ordered Hf0.5Zr0.5O2 [Pc], nearest-neighbor V(O)–N(O) pair, polar orthorhombic phase, Hf and Zr in alternate (001) planes, charge -1, on the O site with 2 Hf at 2.12 to 2.24 Å and 2 Zr at 2.15 to 2.26 Å and the O site with 2 Hf at 2.13 to 2.25 Å and 2 Zr at 2.13 to 2.26 Å
functional: DFT-r2SCAN
remark: such values missed their lab check, which had only other elements
initial-state ΔBE(Zr 3d) vs. defect-free crystal (single atom at r = 3.0 Å from defect center): -0.68 eV
Zr 3d BE(defective) − BE(pristine), initial state only, 2-atom mean for the lower-valued of 2 kinds of site at 3.1 Å from the defect centre: -0.46 eV
initial-state Zr 3d core-level shift (CLS, binding-energy scale) from pristine bulk for one atom in the shell 3.1 Å from the defect center, higher in value of the shell's 2 site classes: -0.31 eV

baddeleyite (zirconia), nearest-neighbor H(i)–Mg(Zr) pair, charge -1
functional: DFT-r2SCAN
remark: such values missed their lab check, which had only other elements
initial-state ΔBE(Zr 3d) vs. defect-free crystal (single atom at r = 3.1 Å from defect center): -0.10 eV
initial-state ΔBE(Zr 3d) vs. defect-free crystal (single atom at r = 3.3 Å from defect center): -0.09 eV
initial-state ΔBE(Zr 3d) vs. defect-free crystal (single atom at r = 3.7 Å from defect center): -0.33 eV
initial-state ΔBE(Zr 3d) vs. defect-free crystal (single atom at r = 3.9 Å from defect center): -0.12 eV